Ca2H3Br [P-3m1, #164], (10-10) facet, 10.0 Å slab | HISS | calculated band gap: 2.94 eV
Mg5In2Sn2 [C2/m, #12], (001) facet, 12.4 Å slab | HSE06 | calculated band gap: 0.00 eV